CsSiTe3 (P-1) | PET-OMat-S+D3(BJ) (machine-learned potential) (remark: without LO-TO splitting) | ω_max(Γ): 377 cm-1
BaNbSbO6 (Cm) | r2SCAN | calculated band gap: 3.50 eV
TiMoS3Se (Cm) | r2SCAN+rVV10 | ΔEf: -1.08 eV atom⁻¹
In3BN2P2 (P-4m2) | HISS+SOC | cell volume per atom: 16.3 Å³ per atom
GaPOTeSe2 (P1) | DD-RSH-CAM | calculated band gap: 2.61 eV
PdAu2InSb (P3m1) | LDA | calculated band gap: 0.00 eV
Zn3CdIn2P2N8 (P1) | PBEsol | ΔEf: -0.32 eV atom⁻¹
BaIr (R-3m) | r2SCAN | ΔEf: -0.28 eV atom⁻¹
LiBa2CuAs2 (P-6m2) | MVS | me*: 0.63 m0
MgSbSe2Br (C2/m) | r2SCAN | lattice parameter a: 13.23 Å | b: 3.952 Å | lattice parameter c: 10.15 Å | theoretical density: 4.806 g/cc | avg. NN distance rNN: 2.646 Å | β (conventional cell): 90.22 degrees
MgCdZnO3 (P-3m1), under uniaxial strain of -3% in the [0001] direction | r2SCAN | cell volume per atom: 10.5 Å³ per atom
Ti2PtPdGa2 (P-6m2) | PET-MAD-S 1.6 (machine-learned potential) | wavenumber of the lowest-lying optical phonon at the Brillouin zone centre (negative if imaginary): 74.72 cm-1